Calculated properties

* SrPdO3 (space group P63/mmc): WC orientationally averaged effective hole mass (harmonic average) 2.083 mₑ